Computed values

B3LYP-D4/C-PCM with no outer waters predicts that aqueous [VO2F2]⁻ (tetrahedral, singlet) has a bond length d(V-F) of 1.796 angstrom and a V–oxo bond length of 1.615 angstrom.
B3LYP-D4/C-PCM with no outer waters predicts that the aqueous [VOF4(H2O)]⁻ ion (distorted octahedral, singlet) has a bond length d(V-F) of 1.823 angstrom, a V–oxo bond length of 1.573 angstrom and a V–Ow bond distance of 2.501 angstrom.